DFT results

## Ti5As3 (space group P63/mcm), neutral As vacancy, 32-atom cell, Ti-rich
r2SCAN meta-GGA results
E_f: 1.12 eV

## BiLuO4(010) surface (space group C2/c, #15), 16.4 Å thick film
GGA-PBEsol results
specific surface energy: 1.42 J/m2